With ωB97X-D3(BJ), we obtain for gaseous Si(OH)(OtBu) (name: (tert-butoxo)(hydroxo)silicon) a zero point energy (ZPE) of 3.854 eV. Calculations on gaseous Zr(NMe2)(OH)2⁺ (singlet, cation of: (dimethylamido)dihydroxozirconium) with ωB97X-D3(BJ) yield a zero point energy (ZPE) of 2.955 eV. With ωB97X-D3(BJ), we obtain for gaseous In(vinyl)3⁻ (doublet, anion of: trivinylindium) a zero point energy (ZPE) of 3.328 eV. With ωB97X-D3(BJ), we obtain for gaseous SnFBr2⁺ (singlet, cation of: dibromofluorotin) a zero point energy (ZPE) of 0.104 eV. With ωB97X-D3(BJ), we obtain for gaseous Nb(SH)4⁻ (triplet, anion of: tetrakis(sulfanyl)niobium) (remark: a ground state's spin is unsure) a zero point energy (ZPE) of 0.970 eV. Calculations on gaseous MoCl2(OH)⁺ (triplet, cation of: dichloro(hydroxo)molybdenum) with ωB97X-D3(BJ) yield a zero point energy (ZPE) of 0.414 eV, a smallest harmonic wavenumber of 75 1/cm and a highest harmonic vibrational frequency of 3781 1/cm. Calculations on gaseous Si(NMe2)2(OiPr)⁻ (singlet, anion of: bis(dimethylamido)(isopropoxo)silicon) with ωB97X-D3(BJ) yield a zero point energy (ZPE) of 7.140 eV. Calculations on gaseous CoF4⁺ (septet, cation of: cobalt tetrafluoride) with ωB97X-D3(BJ) (remark: a ground state's spin is unsure) yield a zero point energy (ZPE) of 0.196 eV, a smallest harmonic wavenumber of 83 1/cm and a highest harmonic vibrational frequency of 783 1/cm. With ωB97X-D3(BJ), we obtain for gaseous AgBr⁺ (doublet, cation of: silver monobromide) a zero point energy (ZPE) of 0.010 eV and a harmonic wavenumber (ω<sub>e</sub>) of 163 1/cm. With ωB97X-D3(BJ), we obtain for gaseous Ga(CH2Ph)Cl2⁻ (doublet, anion of: (benzyl)dichlorogallium) a zero point energy (ZPE) of 3.276 eV. Calculations on gaseous B(PH3)⁻ (triplet, anion of: (phosphine)boron) with ωB97X-D3(BJ) yield a zero point energy (ZPE) of 0.676 eV, a smallest harmonic wavenumber of 425 1/cm and a highest harmonic vibrational frequency of 2179 1/cm. Calculations on gaseous Co(NMe2)2⁺ (quintet, cation of: bis(dimethylamido)cobalt) with ωB97X-D3(BJ) (remark: a ground state's spin is unsure) yield a zero point energy (ZPE) of 4.431 eV. Calculations on gaseous SnMe(CF3)⁻ (doublet, anion of: methyl(trifluoromethyl)tin) with ωB97X-D3(BJ) yield a zero point energy (ZPE) of 1.289 eV. With ωB97X-D3(BJ), we obtain for gaseous Mo(NtBu)(OH)⁺ (triplet, cation of: (tert-butylimido)(hydroxo)molybdenum) a zero point energy (ZPE) of 3.811 eV. With ωB97X-D3(BJ), we obtain for gaseous GaH2(OH) (name: dihydrido(hydroxo)gallium) a zero point energy (ZPE) of 0.737 eV, a smallest harmonic wavenumber of 487 1/cm and a highest harmonic vibrational frequency of 3910 1/cm. Calculations on gaseous SnCl2(OH2)⁺ (doublet, cation of: aquadichlorotin) with ωB97X-D3(BJ) yield a zero point energy (ZPE) of 0.725 eV, a smallest harmonic wavenumber of 82 1/cm and a highest harmonic vibrational frequency of 3846 1/cm.